Calculated properties

## fluorinated wurtzite ZnO(10-10), with 11.9 F per nm², surface Zn atom (bonded to 2 F and O, and to Cl of the adsorbate; 1.2 Å below the adsorbate-free surface's top heavy atom) beside reacted SiMe3Cl (split into C3H9Si (on F) and Cl (on Zn)), coverage 0.75 per nm²
PBEsol ΔSCF on r²SCAN+rVV10 geometries results
remark: its lab check passed, but had no case like this; the surface is metastable, as it has a lower form; other products may be lower
zinc 2p3/2 core-electron binding energy shift (ΔCEBE) from the same level in the substrate: 0.68 eV